Calculated properties

r2SCAN+U gives MnScThO5 (No. 7) a calculated density of 6.94 g/cc and an E_compound − E_competing phases of 78 meV per atom.

r2SCAN+rVV10 gives FeBi (No. 2) a calculated density of 9.23 g/cc, an E_compound − E_competing phases of 68 meV per atom, a cohesive energy of the solid of 3.67 eV/atom and a density of states at the Fermi energy of 0.47 per eV per atom.

r2SCAN+rVV10 gives Se (No. 148) a calculated density of 4.82 g/cc and a cohesive energy of the solid of 2.68 eV/atom. When it is measured, the density is 4.71 g/cm³ (rhombohedral Se6). When Se (P3121) is measured, the cohesive energy is 54 kcal/mol, or 2.34 eV per atom (enthalpy of formation of gaseous atoms at 298 K).

r2SCAN+rVV10 predicts that BaMgSn2Se6 (C2/c) has a calculated density of 4.95 g/cc, an E_compound − E_competing phases of 40 meV per atom and a cohesive energy of the solid of 3.74 eV/atom.

r2SCAN+rVV10 predicts that FeTa2Te6 (P-1) has a calculated density of 7.69 g/cc, an E_compound − E_competing phases of 57 meV per atom, a cohesive energy of the solid of 4.34 eV/atom and a density of states at the Fermi energy of 0.36 per eV per atom.

r2SCAN meta-GGA gives Ta2MoN5 (P2/c) a calculated density of 8.73 g/cc, an E_compound − E_competing phases of 80 meV per atom and a cohesive energy of the solid of 6.62 eV/atom.

r2SCAN meta-GGA predicts that BaSn2AsN (No. 2) has a calculated density of 4.61 g/cc, an E_compound − E_competing phases of 68 meV per atom, a cohesive energy of the solid of 3.74 eV/atom and a density of states at the Fermi energy of 0.08 per eV per atom.

r2SCAN+U+rVV10 predicts that PtTiSF6 (No. 122) has a calculated density of 4.94 g/cc and an E_compound − E_competing phases of 95 meV per atom.

r2SCAN meta-GGA gives CsK2CuGe4 (No. 62) a calculated density of 3.96 g/cc, an E_compound − E_competing phases of 58 meV per atom and a cohesive energy of the solid of 2.92 eV/atom.

r2SCAN meta-GGA gives La3B2 (No. 11) a calculated density of 5.90 g/cc, a cohesive energy of the solid of 5.10 eV/atom and a density of states at the Fermi energy of 0.56 per eV per atom.

r2SCAN+rVV10 gives AlCrO4F (P4/n) a calculated density of 3.60 g/cc, an E_compound − E_competing phases of -3 meV per atom and a cohesive energy of the solid of 5.35 eV/atom.

r2SCAN meta-GGA predicts that Zn3GaN3 (P212121) has a calculated density of 6.30 g/cc, an E_compound − E_competing phases of 44 meV per atom and a cohesive energy of the solid of 3.25 eV/atom.